First-principles data

r2SCAN run on SbSBr (P3m1) finished: onset of strong absorption (10 per μm) = 1.988 eV, reflectance at 589 nm = 32.40 %, refractive index at 589 nm = 3.554, extinction coefficient at 589 nm = 0.542, refractive index at 193 nm = 1.033, extinction coefficient at 193 nm = 2.011
TASK run on Au₂CdSiSe₄ (Pmn2₁) finished: onset of strong absorption (10 per μm) = 3.080 eV, reflectance at 589 nm = 22.56 %, refractive index at 589 nm = 2.809, extinction coefficient at 589 nm = 0.003, refractive index at 193 nm = 2.019, extinction coefficient at 193 nm = 1.528
rev-vdW-DF2 run on InSbSeTe₂ (R3m) finished: onset of strong absorption (10 per μm) = 1.029 eV, reflectance at 589 nm = 55.87 %, refractive index at 589 nm = 4.620, extinction coefficient at 589 nm = 3.208, refractive index at 193 nm = 1.421, extinction coefficient at 193 nm = 1.630
PBEsol run on BaZrF₆ (Fm3̄m), -1.5% biaxial strain parallel to (110) finished: onset of strong absorption (10 per μm) = 7.466 eV, reflectance at 589 nm = 3.247 %, refractive index at 589 nm = 1.440, extinction coefficient at 589 nm = 0.000, refractive index at 193 nm = 1.663, extinction coefficient at 193 nm = 0.000